r2SCAN+D3(BJ) predicts that Sn7GeAs8Se8 (space group P2) (at 3 GPa) has a lowest ω_opt(Γ) (< 0 if imaginary) of 27.04 cm-1.

HSE06 predicts that LaGa3Al (space group I4mm) has a lowest ω_opt(Γ) (< 0 if imaginary) of 68.12 cm-1.